DFT results

Crystal & Symmetry & Case & Functional & Result \\
\hline
IrNi₂Au & Pmmm, orthorhombic & under 3 GPa & GGA-PBE & longest Ir–X distance (X = first-shell neighbor) 2.776 Å; volumetric strain -1.476 % \\
Ru₃Ir & Pmm2, orthorhombic & biaxially strained by -1.5% in the (010) plane & r²SCAN & longest Ir–X distance (X = first-shell neighbor) 2.678 Å; ε⊥ (normal to the (010) plane) 0.796 % \\
IrCuF8 & Imm2 & - & GGA-PBEsol & longest Ir–X distance (X = first-shell neighbor) 1.932 Å \\
Ru₄IrNi₃ & Fmm2, orthorhombic & biaxially strained by -1% in the (010) plane & GGA-PBEsol & longest Ir–X distance (X = first-shell neighbor) 2.631 Å; ε⊥ (normal to the (010) plane) 0.823 % \\
IrPt₃Si₄ & Pm, monoclinic & under uniaxial strain of -1% in the [001] direction & GGA-PBEsol & longest Ir–X distance (X = first-shell neighbor) 2.906 Å; strain averaged over the two transverse directions 0.332 % \\
IrSn4 & Ccce & -0.75% biaxial strain in the (001) plane & r²SCAN & longest Ir–X distance (X = first-shell neighbor) 2.763 Å; ε⊥ (normal to the (001) plane) 0.607 % \\
Ir₂Al₉ & P2₁/c, monoclinic & under uniaxial strain of -2.4% in the [001] direction & GGA-PBE & longest Ir–X distance (X = first-shell neighbor) 2.602 Å; strain averaged over the two transverse directions 0.473 % \\
Ir₂PtNiSi₄ & Pm, monoclinic & biaxially strained by -2.4% in the (100) plane & GGA-PBE & longest Ir–X distance (X = first-shell neighbor) 2.897 Å; ε⊥ (normal to the (100) plane) 2.035 % \\